Simulation summary

Within DFT (r2SCAN), Hf2MnCo(102) surface (P4/mmm) is found to have a work function of 4.19 eV. PdGa2Se4 (C2/m) was studied in r²SCAN+rVV10, where its energy of formation equals -0.59 eV/atom. La2MgMnO6 (R-3) was studied in r²SCAN+U, where its energy of formation equals -3.20 eV/atom. SnCF8 (Pc) was studied in DFT (r2SCAN), where its density equals 3.17 g/cm³, its energy above competing phases equals 28 meV/atom and its cohesive energy equals 4.08 eV/atom. LaY2P3 (C2/m) was studied in r²SCAN+rVV10, where its density equals 4.65 g/cm³, its energy above competing phases equals 20 meV/atom, its cohesive energy equals 5.77 eV/atom and its states at Fermi level equals 0.06 per eV per atom. Within DFT (r2SCAN), NbV5In2 (P-4m2) (remark: the magnetic order is undecided) is found to have a largest atomic moment of 1.71 μB, a magnetisation of 0.07 T, a size of the spin polarisation at Fermi level of 8 % and a lead of parallel spins over the best other order of -84 meV per magnetic atom. Ag2FeGaTe4 (P-4m2) was studied in r²SCAN+rVV10, where its bulk modulus equals 50 GPa. SrFeSi (P-6m2) was studied in DFT (r2SCAN), where its bulk modulus equals 55 GPa. Within DFT (r2SCAN), Mo6AgC (Cm) is found to have an energy of formation of 0.01 eV/atom. Within r²SCAN+rVV10, Ag2Cu2O2(SeO3) (P-1) is found to have a largest atomic moment of 0.58 μB, a magnetisation of 0.00 T and a lead of parallel spins over the best other order of -57 meV per magnetic atom. Within DFT (r2SCAN), GdZrO4 (P-1) is found to have an energy of formation of -3.38 eV/atom. Within DFT (r2SCAN), Zn4MoN4 (P2_1) is found to have a density of 6.07 g/cm³, an energy above competing phases of 38 meV/atom, a cohesive energy of 3.69 eV/atom and a states at Fermi level of 0.03 per eV per atom.